Q: What does r2SCAN give for orthorhombic Ru2NiCuAl6 (Amm2, no. 38)?
A: The a is 4.317 Å, the b-axis lattice constant is 4.319 Å, the lattice parameter c is 14.28 Å, the crystal density is 6.064 g cm⁻³ and the mean nearest-neighbour distance is 2.520 Å.

Task: estimate the PET-OMat-S (machine-learned potential) result for monoclinic LaYRe2CSi2 (Cm, no. 8).
Answer: formation enthalpy -0.60 eV atom⁻¹

Q: What does rev-vdW-DF2 give for W3VS6Te2 (Imm2) (remark: doubtful: it includes the strain energy of another functional's geometry)?
A: The formation enthalpy is -0.77 eV atom⁻¹.

Task: estimate the r2SCAN result for tetragonal Cu3VSe4 (I-42m, no. 121).
Answer: formation enthalpy -0.44 eV atom⁻¹